* TiB2 (titanium boride) (P6/mmm), K in solid solution, Δμi ≤ 0 and vacancy E_f ≥ 0 as the only bounds on the rich limits, no limits from other compounds: r2SCAN meta-GGA (remark: this method missed its lab check; may not be converged with the cell's size; this route is in doubt) equilibrium activation energy of diffusion by Ti vacancies, from its most stable site (Ti-rich) 10.56 eV, equilibrium activation energy of diffusion by Ti vacancies, from its most stable site (B-rich) 7.19 eV